{"compound": "AgAsSeO6", "space_group": "P312", "system": "(0001) surface, top layer a half-occupied layer of Ag, then 3 O, from the bulk band edges", "method": "HSE06", "electron affinity [eV]": 3.90}
{"compound": "Sr2CuWO6", "space_group": "I4/m", "system": "(112) surface, ending in half a plane of O over O, from the bulk band edges", "method": "HSE06", "electron affinity [eV]": 3.47}
{"compound": "C9H11Cu2N15", "space_group": "P-1", "system": "(001) surface, top layer HN, then N, from the bulk band edges", "method": "r2SCAN+rVV10", "electron affinity [eV]": 4.77}
{"compound": "K6Co2O7", "space_group": "P21/c", "system": "(001) surface, top layer O, then K and CoO, from the bulk band edges", "method": "r2SCAN+U", "electron affinity [eV]": 2.34}
{"compound": "Y4Al2O9", "space_group": "P21/c", "system": "(110) surface, top layer O (out of 3 O), then Y, 2 O (out of 3 O) and O, from the bulk band edges", "method": "HSE06", "electron affinity [eV]": 0.83}
{"compound": "Gd2ZnO4", "space_group": "C2/m", "system": "(311) surface, top layer Gd2ZnO, then 3 O, from the bulk band edges", "method": "HSE06", "electron affinity [eV]": 1.20}
{"compound": "CaCoP2O7", "space_group": "P-1", "system": "(001) surface, top layer O, then O and CaP, from the bulk band edges", "method": "r2SCAN+U", "electron affinity [eV]": 4.10}
{"compound": "Cu2MgSiTeSe3", "space_group": "Cm", "system": "(110) surface, ending in half a plane of Mg over Te, from the bulk band edges", "method": "r²SCAN", "electron affinity [eV]": 4.04}